Calculated properties

Ga7PAs6 (space group R3m, rhombohedral) / GFN1-xTB (tight binding) / mean atomic volume: 23.8 A^3/atom